First-principles data

| Formula | Space group | Functional | Result |
|---|---|---|---|
| Ca3AuGa3 | C2/m, #12 | r2SCAN | optical dielectric constant (real part, 633 nm) -5.0; ε2 at 633 nm 16 |
| Y5BTe4 | I4, #79 | r2SCAN+rVV10 | free-carrier plasma energy without interband screening 3.27 eV; lowest of the three principal unscreened plasma energies 3.02 eV; ħω of the lowest plasmon 1.13 eV; width of the transparent region above the plasmon frequency 0.00 eV; solar absorptance of an opaque sample 65 %; luminous transmittance of a 10 nm thick film 54 % |